First-principles data

When (cyclopentadienyl)tris(dimethylamido)hafnium adsorbed on a full inhibitor layer of (dimethylamino)dimethyl(octyl)silane (bound by SiMe2(nOct)(NMe2) → SiC12H28N* + ½ H2; 1.3 per nm²), less one molecule per cell, on clean Cu(111) (simulation cell cross-section 1.48 nm²) is calculated with r2SCAN+rVV10 (remark: not checked against measurements), the molecular ΔE_ads (negative for binding) is -1.43 eV.

We ran RPBE//r2SCAN+rVV10 on H2O adsorbed on a full inhibitor layer of butyltrihydroxysilane (bound by Si(nBu)(OH)3 → SiC4H11O3* + ½ H2; 5.4 per nm²) on clean W(110) (simulation cell cross-section 1.48 nm²) (remark: r2SCAN+rVV10 missed its lab check on layers' densities and losses; includes a rearrangement of the surface) and found that its molecular ΔE_ads (negative for binding) is -0.97 eV.

We ran rev-vdW-DF2//r2SCAN+rVV10 on Mo(CO)6 adsorbed on Si(100)-(2×1):NH₂,H (one pair per dimer, NH₂ confined to one side of the dimer row) (simulation cell cross-section 1.18 nm²) (remark: not checked against measurements) and found that its molecular ΔE_ads (negative for binding) is -0.41 eV.

When tricarbonyl(trimethylenemethane)ruthenium adsorbed on a full inhibitor layer of butyltrihydroxysilane (bound by Si(nBu)(OH)3 → SiC4H11O3* + ½ H2; 5.1 per nm²), less one molecule per cell, on bare Ru(0001) (1.57 nm² cell) is calculated with rev-vdW-DF2//r2SCAN+rVV10 (remark: not checked against measurements; the reference layer relaxed to a lower form), the molecular ΔE_ads (negative for binding) is -0.46 eV.

When H2 adsorbed on TiN(111), with a full layer of O in the places of the next N, and H on one O in three, carrying the product of Ru(chd)(CO)3 → Ru(chd)(CO)2* + CO (simulation cell cross-section 0.93 nm²) is calculated with optB88-vdW//r2SCAN+rVV10 (remark: not checked against measurements), the molecular ΔE_ads (negative for binding) is -0.15 eV.

We ran optB88-vdW//r2SCAN+rVV10 on MoCl5 adsorbed on a full inhibitor layer of pyridine (bound by pyridine → C5H4N* + ½ H2; 4.2 per nm²) on clean Pt(111) (simulation cell cross-section 1.67 nm²) (remark: not checked against measurements; the adsorbed precursor is ionized, so this holds only at about one per cell) and found that its molecular ΔE_ads (negative for binding) is -2.14 eV.

When bis(ethylcyclopentadienyl)ruthenium adsorbed on a full inhibitor layer of (3-aminopropyl)triethoxysilane (bound by APTES + H* → SiC7H18NO2* + C2H6O; 0.7 per nm²) on methylated amorphous SiO₂ with 2.8 Si-CH₃/nm² and 1.4 OH/nm² (model of SiOCH) (simulation cell cross-section 1.45 nm²) is calculated with rev-vdW-DF2//r2SCAN+rVV10 (remark: not checked against measurements; one patch of a glass that a learned potential made; the slab may have a lower form), the molecular ΔE_ads (negative for binding) is -0.75 eV.

We ran ωB97M-V//r2SCAN+rVV10 on HfCl4 adsorbed on hydroxylated rutile SnO₂(110) carrying 4.7 terminal OH per nm² and 4.7 bridging OH per nm² (simulation cell cross-section 1.29 nm²) (remark: not checked against measurements; sensitive to the slab's thickness) and found that its molecular ΔE_ads (negative for binding) is -2.15 eV.

We ran r2SCAN+rVV10 on butanethiol adsorbed on distorted cubic TaN(100), bare (simulation cell cross-section 1.54 nm²) (remark: not checked against measurements; a structure isn't fully relaxed; the ideal slab's distortion is peculiar to this cell) and found that its molecular ΔE_ads (negative for binding) is -1.38 eV.

We ran HSE06-D3(BJ)//r2SCAN+rVV10 on H2 adsorbed on amorphous Al2O3 with 7.2 OH per nm², carrying the product of O-H* + MoCp2H2 → O-MoH2(C5H5)* + CpH (1.11 nm² cell) (remark: not checked against measurements; one patch of a glass that a learned potential made; the slab has a lower form) and found that its molecular ΔE_ads (negative for binding) is -0.13 eV.

We ran optB88-vdW//r2SCAN+rVV10 on HfCl4 adsorbed on a full inhibitor layer of aniline (bound by aniline → C6H6N* + H*; 1.7 per nm²) on clean (110)-oriented RuO₂ surface (simulation cell cross-section 1.18 nm²) (remark: not checked against measurements; its electronic state is in doubt; r2SCAN+rVV10's magnetism here may be an artefact) and found that its molecular ΔE_ads (negative for binding) is -2.85 eV.

When H2 adsorbed on a-HfO₂ (6.7 OH/nm²) bearing O-Co(C₅H₅)* formed by O-H* + Cp2Co → O-Co(C₅H₅)* + CpH (simulation cell cross-section 1.19 nm²) is calculated with optB88-vdW//r2SCAN+rVV10 (remark: not checked against measurements; one patch of a glass that a learned potential made; the precursor's own reaction is doubtful; the reference surface relaxed to a lower form), the molecular ΔE_ads (negative for binding) is -0.09 eV.

We ran rev-vdW-DF2//r2SCAN+rVV10 on tetrakis(tert-butoxo)hafnium adsorbed on amorphous Si₂N₂O with surface coverages of 1.7 nm⁻² for NH₂, 3.4 nm⁻² for OH and 3.4 nm⁻² for NH (simulation cell cross-section 1.18 nm²) (remark: not checked against measurements; a lower, reacted state exists; crowded by its periodic images; one patch of a glass that a learned potential made; the slab has a lower form) and found that its molecular ΔE_ads (negative for binding) is -1.03 eV.

When H2 adsorbed on wurtzite CoO(0001) with 5.7 bridging OH per nm² (a model of cobalt's native oxide), carrying the product of Ru(dmbd)(CO)3 → Ru(dmbd)(CO)2* + CO (simulation cell cross-section 1.40 nm²) is calculated with rev-vdW-DF2//r2SCAN+rVV10 (remark: not checked against measurements; this method nearly closes the oxide's gap), the molecular ΔE_ads (negative for binding) is -0.07 eV.

When bis(ethylcyclopentadienyl)ruthenium adsorbed on a full inhibitor layer of butylphosphonic acid (bound by BuPO3H2 + OH* → PC4H10O3* + H2O; 3.4 per nm²) on amorphous MoO3 with 4.1 OH per nm² (a model of molybdenum's native oxide) (1.46 nm² cell) is calculated with HSE06-D3(BJ)//r2SCAN+rVV10 (remark: not checked against measurements; one patch of a glass that a learned potential made), the molecular ΔE_ads (negative for binding) is -0.63 eV.

When MoF6 adsorbed on β-Si₃N₄(0001) with Cl and NH coverages of 6.0 and 6.0 nm⁻² (simulation cell cross-section 1.50 nm²) is calculated with optB88-vdW//r2SCAN+rVV10 (remark: not checked against measurements), the molecular ΔE_ads (negative for binding) is -0.30 eV.

When MoO2Cl2 adsorbed on a full inhibitor layer of (dimethylamino)trimethylsilane (bound by SiMe3(NMe2) + H* → SiC3H9* + C2H7N; 3.3 per nm²), less one molecule per cell, on Si₀.₅Ge₀.₅(100):OH,H with OH on Si and H on Ge in each dimer, alternating sides along the row (simulation cell cross-section 1.22 nm²) is calculated with r2SCAN+rVV10 (remark: not checked against measurements; one random arrangement of the alloy), the molecular ΔE_ads (negative for binding) is -0.84 eV.